Within DFT-HSE06, the LaRhSiN(100) surface (space group P4/nmm) (5.9 Å thick film) is found to have a calculated band gap of 0.00 eV. Within optB88-vdW, the (010) surface of TaMoN (space group Cm) (4.4 Å film) is found to have a calculated band gap of 0.00 eV. the CoPt3Ni3(010) surface (space group Imm2) (5.4 Å thick film) was studied in DFT-PBEsol, where its workfunction equals 5.22 eV. Sc3RuPd2 (space group P4/mmm) was studied in r2SCAN-L (remark: doubtful: it includes the strain energy of another functional's geometry), where its formation energy per atom equals -0.81 eV atom⁻¹. Zn substituting for Cu in Cu2B2SSe3 (space group C2) (1 in 8) was studied in DFT-HSE06, where its calculated largest energy gap near the Fermi level equals 2.104 eV and its calculated E_LUMO − E_HOMO equals 0.000 eV. Within DFT-PBEsol, neutral Ge_N (site 3 of 4) in ZnGa4GeN6 (space group Cm) (36-site supercell) (remark: doubtful) is found to have a total spin moment ms of the cell of 0.419 Bohr magnetons and a maximum local spin moment of 0.079 Bohr magnetons. Fe_Co in CoGaGe (space group Pnma) (1 out of 8) was studied in DFT-r2SCAN, where its energy of substitution equals 0.59 eV. Fe4Al3 (space group I4/mmm) was studied in DFT-r2SCAN, where its lattice constant a equals 3.028 angstrom, its lattice parameter c equals 19.42 angstrom, its density equals 5.675 g/cm³, its average nearest-neighbor distance equals 2.504 angstrom and its minimum interatomic distance equals 2.474 angstrom. the Cd4SnS5(001) surface (space group I4/mmm) (13.6 Å thick film) was studied in SOGGA, where its D(E) averaged from about 0.2 eV below to about 0.2 eV above EF equals 0.146 states/eV per atom. Within DFT-r2SCAN, Pt substituting for Rh (site 2 of 3) in La2Rh4AgAs3 (space group C222) (1 in 12) is found to have a lattice constant a of 5.990 angstrom, a cell length b of 5.963 angstrom, a lattice parameter c of 10.57 angstrom, a mean distance between the dopant and its 4 nearest neighbours of 2.572 angstrom and a relative change in volume per atom of 0.440 %. Within rev-vdW-DF2, Sb substituting for Ti in TiMoS4 (space group P-6m2) (1 in 4) is found to have a D(E) averaged from about 0.4 eV below to about 0.4 eV above EF of 0.265 states/eV per atom. Within MS-PBEl, the (010) surface of Ba4Ag2N (space group P21/m) (3.8 Å film) (remark: doubtful: the cells may differ in a second way, such as a distortion that only some of them made, so their differences needn't come from the stated change) is found to have a workfunction of 2.19 eV.